Task: estimate the r2SCAN molecular dynamics result for the recoil ejection of Cl from the surface of Ge(100)-2×1 fully covered by Cl-Ge-Ge-Cl dimers (cell 1.28 nm², 0 K, highest Cl in the slab (1 Cl-Ge bond to the surface) recoiling with 4.607 eV at 25° from the outward normal, azimuth random and open, single trajectory).
Answer: peak magnitude of the restoring force acting on the Cl recoil 2.45 eV/Å, outward z-displacement of Cl at max. force 0.61 Å, zenith angle of the direction of travel as the ejected Cl clears the surface 54 °, E_kin,∥(Cl) on clearing the surface 0.59 eV, total kinetic energy of the slab atoms at the moment the Cl comes clear 0.22 eV and Δr_max of the slab atoms as the ejected Cl comes clear 0.50 Å

Q: What does r2SCAN molecular dynamics give for the recoil ejection of Cl from the surface of reconstructed clean m-HfO2(001) surface, subsequently with O exchanged for 2 Cl (2.8 per nm²) (single trajectory, Cl bonded to 3 Hf atoms of the slab and 2.26 Å lower than the highest atom, given 7.568 eV of kinetic energy along the outward normal, 1.06 nm² supercell, T = 0 K)?
A: The peak magnitude of the restoring force acting on the Cl recoil is 2.33 eV/Å, the outward z-displacement of Cl at max. force is 1.43 Å, the zenith angle of the direction of travel as the ejected Cl clears the surface is 12 °, the E_kin,∥(Cl) on clearing the surface is 0.07 eV, the total kinetic energy of the slab atoms at the moment the Cl comes clear is 0.57 eV and the Δr_max of the slab atoms as the ejected Cl comes clear is 1.05 Å.